formula, space group, case, method, energy of substitution [eV]
tetragonal SiO2, "I-42d, #122", "Cd_{Si} defect, 1 of 16 replaced", r2SCAN meta-GGA, 11.23